Calculated properties

## AgAsHgS<sub>3</sub> in Cc, No. 9, (001) in-plane biaxial strain of +1%
PBE results
longest As–neighbour distance in the first coordination sphere: 2.336 angstrom
relative change in the (001) interplanar spacing: -0.869 %

## InB5As6 in Amm2, at 6 GPa
rev-vdW-DF2 results
longest As–neighbour distance in the first coordination sphere: 2.073 angstrom
ΔV/V: -13.54 %